Simulation summary

Ga₄GeS₄ (#82), wavelength: 1550 by crystal optics for second-harmonic generation (r²SCAN+rVV10's bands, shifted to HSE06's gap) -> Δn at 1550 nm 0.028, shortest wavelength generated by phase-matched frequency doubling 1296 nm